free-standing (011) slab of polar orthorhombic (Pca21) ZrO<sub>2</sub> with 6 cation layers, polar axis c, with 3 H2O taken up on each face and 1 × (H⁺ taken off on the positive face and H⁺ added on the negative face) per 38 Å² cell; PBEsol on r2SCAN+rVV10 geometries (remark: not checked against measurements; some molecules are loosely bound and turn easily; sensitive to the arrangement of H); vacuum level (VL) offset of the +P face with respect to the −P face -0.78 eV
free-standing (011) slab of polar orthorhombic (Pca21) Hf<sub>0.5</sub>Zr<sub>0.5</sub>O<sub>2</sub> with 4 cation layers, polar axis c, Hf and Zr in alternate planes, with 3 H2O taken up on each face and 1 × (H⁺ taken off on the positive face and H⁺ added on the negative face) per 37 Å² cell; HSE06 on r2SCAN+rVV10 geometries (remark: not checked against measurements; some molecules are loosely bound and turn easily; sensitive to the arrangement of H); vacuum level (VL) offset of the +P face with respect to the −P face 0.33 eV